Simulation summary

MACE-MPA-0 (machine-learned potential) predicts that YNiAs (P63mc, hexagonal) (fixed YPdAs cell) (remark: doubtful) has a lowest ω_opt(Γ) (< 0 if imaginary) of 47.40 1/cm.
HISS predicts that RhSn2 (I4/mcm) (+1% biaxial strain in the (001) plane) has a DOS near EF (about ±0.2 eV) of 0.269 states/eV per atom, a strain energy of 3.214 meV per atom and an avg. in-plane stress (+ = tension) of 2.667 GPa.
PET-MAD-S 1.6 (machine-learned potential) gives LiHfIrGe (F-43m, cubic) a lowest ω_opt(Γ) (< 0 if imaginary) of 147.8 1/cm.
r2SCAN gives InB3As4 (P-4m2, tetragonal) an average volume per atom of 16.8 A^3/atom.
HSE06 gives Fr2BaSrF6 (Fm-3m, cubic) (+2% biaxial strain parallel to (111)) a unit-cell parameter a of 9.963 Å, a mass density of 5.278 g/cm3, a mean nearest-neighbour distance of 2.637 Å, a first-shell Fr bond distance (max.) of 3.571 Å and an εzz (z normal to the (111) plane) of -2.139 %.
optB88-vdW predicts that IrPdCuGa (F-43m, cubic) (at 5 GPa) has an average volume per atom of 13.7 A^3/atom.
v2-sregTM predicts that CoPd5 (Cmmm, orthorhombic) has a magnetic moment of 0.61 μB per atom.
r2SCAN gives ScGa2N3 (Imm2) (remark: doubtful) a hole eff. mass (directional harmonic avg.) of 2.003 m_e.
r2SCAN predicts that RaS2 (C2/c, monoclinic) (+1.6% biaxial strain parallel to (001)) has a calculated electronic band gap of 2.12 eV.
r²SCAN+D3(BJ) predicts that LiMgBi (P63mc, hexagonal) has a calculated electronic band gap of 0.81 eV. When LiMgBi (antifluorite type, F-43m) is measured, the band gap is 0.4 eV.
vdW-DF-C09 predicts that RbTlSe (R3m, rhombohedral) has an average volume per atom of 36.5 A^3/atom.
PBEsol gives Ta2VCN2 (Cm, monoclinic) (remark: doubtful) a Drude plasma energy ħω_p averaged over directions of 3.493 eV.
r²SCAN+SOC gives NaPt2Te3 (R-3m, rhombohedral) a heat of formation of -0.55 eV/atom.
LDA predicts that Rb2AlH5 (P4/mmm) has an average volume per atom of 15.9 A^3/atom.
LDA gives Mo4SnPb3O16 (R3, rhombohedral) (remark: doubtful) a hole eff. mass (directional harmonic avg.) of 4.803 m_e.
HSE06 gives Cd7STe6 (R-3m, rhombohedral) a calculated electronic band gap of 0.00 eV.